Simulation summary

Within rev-vdW-DF2, the band of the bend of OH bonded to two La (mixed with the bend of OH bonded to three La; the 3rd highest in wavenumber of 3 such; one mode per cell) at the reacting site before the step O-H* + HfCl4 → O-HfCl3* + HCl on hydroxylated (0001) surface of hexagonal La2O3 with 10.0 OH groups per square nanometer (slab model with a cell area of 1.2 nm²) (remark: not checked against measurements; one of several forms of this termination) is found to have an IR intensity per cell with the field normal to the surface of 4.3 km/mol.
Within DFT (PBEsol), the band of the C-H stretch of CH bonded to two C, Pt and Ru (4 modes per cell) at the reacting site after the step Pt(MeCp)Me3 → C9H15Pt* + H* (Pt(MeCp)Me3 dissociates at a C-H bond of the ring's methyl) on clean (0001) surface of ruthenium (slab model with a cell area of 1.0 nm²) (remark: not checked against measurements; the product may have lower forms) is found to have an IR intensity per cell with the field normal to the surface of 0.4 km/mol.
Within rev-vdW-DF2, the band of the bend of OH bonded to Hf and Ru (the higher in wavenumber of 2 such; one mode per cell) at the reacting site after the step O-H* + Ru(EtCp)(dmpd) → O-Ru(EtCp)* + Hdmpd (dmpd = 2,4-dimethylpentadienyl) on hydroxylated (-111)-oriented monoclinic HfO2 surface with 2.3 × 10¹⁴ terminal and 2.3 × 10¹⁴ bridging OH per cm² (slab model with a cell area of 1.3 nm²) (remark: not checked against measurements; the product may have lower forms) is found to have an IR intensity per cell with the field normal to the surface of 20 km/mol.
The band of the O-H stretch of weakly hydrogen-bonded OH bonded to Hf and Si (one mode per cell) at the reacting site after the step O-HfCl3* + H → O-HfCl2* + HCl (earlier: HfCl4 binds at O-H and loses Cl as HCl) on SiO2(101) (α-cristobalite, 4.9 single silanols/nm²) (slab model with a cell area of 1.6 nm²) was studied in r2SCAN+rVV10 (remark: not checked against measurements; the product may have lower forms), where its IR intensity per cell with the field normal to the surface equals 0.7 km/mol.
The band of the C-H stretch of CH bonded to two C and Rh (the higher in wavenumber of 2 such; 4 modes per cell) at the reacting site after the step RuCp2 → Ru(C5H5)* + C5H5* on bare Rh(111) (1.0 nm² cell) was studied in DFT (PBEsol) (remark: not checked against measurements; the product may have lower forms), where its IR intensity per cell with the field normal to the surface equals 1.8 km/mol.
The band of the antisymmetric C-H stretch of CH3 bonded to three Mo (the lower in wavenumber of 2 such; one mode per cell) at the reacting site before the step Me* + H* → CH4 (earlier: CH4 dissociates at a bond to H) on bare Mo(110) (1.1 nm² cell) was studied in DFT (PBEsol) (remark: not checked against measurements), where its IR intensity per cell with the field normal to the surface equals 0.0 km/mol.
The band of the Ge-H stretch of GeH bonded to Ge and two Si (one mode per cell) at the reacting site after the step O-H* + MoO2Cl2 → O-MoO2Cl* + HCl on Si0.5Ge0.5(100) with OH bonded to each dimer's Si and H bonded to its Ge, alternating from side to side along the dimer row (slab model with a cell area of 1.2 nm²) was studied in DFT (PBEsol) (remark: not checked against measurements; one random arrangement of the alloy; the product may have lower forms; rough, from few k-points), where its infrared intensity per cell, sum of the two in-plane polarizations equals 54 km/mol.
Within DFT (PBEsol), the band of the antisymmetric C-H stretch of CH3 bonded to N (the higher in wavenumber of 2 such; 3 modes per cell) at the reacting site after the step O-H* + Hf(NMe2)4 → O-Hf(NMe2)3* + HNMe2 on β-Si3N4(0001) with 6.0 OH/nm² and 6.0 NH/nm² (slab model with a cell area of 1.5 nm²) (remark: not checked against measurements; the product may have lower forms; rough, from few k-points) is found to have an infrared intensity per cell, sum of the two in-plane polarizations of 47 km/mol.
Within r2SCAN+rVV10, the band of the Co-O stretch of O bonded to three Co and Mo (mixed with the Mo-O stretch of O bonded to three Co and Mo; one mode per cell) at the reacting site after the step MoOCl4 → MoOCl3* + Cl* on clean (0001) surface of cobalt (slab model with a cell area of 0.8 nm²) (remark: not checked against measurements; the product may have lower forms) is found to have an IR intensity per cell with the field normal to the surface of 0.8 km/mol.
Within r2SCAN+rVV10, the band of the twist of SiH2 bonded to Cl and Si (one mode per cell) at the reacting site after the step SiH2Cl2(g) → SiH2Cl* + Cl* (at two neighbouring top atoms (bare Si and bare Si)) on otherwise H-covered Si(111) (1.2 nm² cell) (remark: not checked against measurements; the product may have lower forms) is found to have an IR intensity per cell with the field normal to the surface of 0.3 km/mol.
The band of the skeletal bend at N bonded to two C and Ga (mixed with the Ga-N stretch of N bonded to two C and Ga; skeletal bend at Ga bonded to four N; one mode per cell) at the reacting site after the step SiMe3(NMe2) → SiMe3* + NMe2* on bare GaN(10-10) (1.0 nm² cell) was studied in DFT (PBEsol) (remark: not checked against measurements; the product may have lower forms), where its IR intensity per cell with the field normal to the surface equals 4.2 km/mol.
The band of the bend of OH bonded to Ga and In (the 2nd highest in wavenumber of 3 such; one mode per cell) at the reacting site after the step O-H* + AlMe3 → O-AlMe2* + CH4 on OH-terminated amorphous InGaZnO4 (6.9 OH nm⁻²) (slab model with a cell area of 1.2 nm²) was studied in r2SCAN+rVV10 (remark: not checked against measurements; one small patch, and a learned potential made the glass; the product may have lower forms), where its IR intensity per cell with the field normal to the surface equals 29 km/mol.
Within DFT (PBEsol), the band of the bend of OH bonded to Hf and two Zr (the higher in wavenumber of 2 such; one mode per cell) at the reacting site before the step O-HfCl3* + H2O → O-HfCl2(OH)* + HCl (earlier: HfCl4 binds at O-H and loses Cl as HCl) on hydroxyl-covered monoclinic ZrO2(-111) with 4.5 bridged OH groups per nm² (slab model with a cell area of 1.3 nm²) (remark: not checked against measurements) is found to have an IR intensity per cell with the field normal to the surface of 37 km/mol.
The band of the Si-N stretch of NH2 bonded to Si (2 modes per cell) on a-Si2N2O with NH2, OH and NH surface densities of 1.7, 3.4 and 3.4 nm⁻² (slab model with a cell area of 1.2 nm²) was studied in r2SCAN+rVV10 (remark: not checked against measurements; one small patch, and a learned potential made the glass), where its IR intensity per cell with the field normal to the surface equals 48 km/mol.
The band of the scissor of CH2 bonded to C and S (one mode per cell) at the reacting site after the step EtSH → SEt* + H* (EtSH dissociates at a bond to H) on clean (110) surface of tungsten (slab model with a cell area of 1.1 nm²) was studied in DFT (PBEsol) (remark: not checked against measurements; the product may have lower forms), where its IR intensity per cell with the field normal to the surface equals 1.2 km/mol.
Within DFT (PBEsol), the band of the antisymmetric deformation of CH3 bonded to Si (6 modes per cell) at the reacting site after the step O-H* + SiMe3(NMe2) → O-SiMe3* + HNMe2 on hydroxylated alpha-Al2O3 (1-102) carrying 4.1 × 10¹⁴ terminal and 4.1 × 10¹⁴ bridging OH per cm² (slab model with a cell area of 1.2 nm²) (remark: not checked against measurements; the product may have lower forms) is found to have an IR intensity per cell with the field normal to the surface of 7.4 km/mol.